First-principles data

compound & symmetry & case & method & remark & workfunction [eV] \\
\hline
V$_{3}$Cr$_{3}$Ge$_{2}$ & R32 & (10-10) surface, 3.8 Å thick layer & HSEsol & - & 4.3 \\
Sc$_{2}$AsTe & P6$_{3}$/mmc & (11-20) surface, 9.8 Å thick layer & HSE12 & - & 3.5 \\
ScPt$_{2}$In & - & (110) slab, ~9 Å thick & HSE06 & doubtful & 4.1 \\
CaSb & P63/mmc & (10-10) surface, 8.2 Å film & PBEsol & - & 3.0 \\
Sc$_{5}$SiSe$_{4}$ & - & (100) slab, slab thickness ca. 9 Å, Miller indices {310} referred to the underlying cubic lattice & HSE12s & doubtful & 3.0 \\
SbVS$_{4}$ & C2/m & nanosheet, 1L & rVV10 & - & 5.9 \\
La$_{4}$Sc & I4/mmm & (110) surface, 7.7 Å thick layer & PBEsol & - & 3.0 \\
CaMgCu & P2$_{1}$/c & (110) surface, 8.3 Å thick layer & r2SCAN & - & 2.9 \\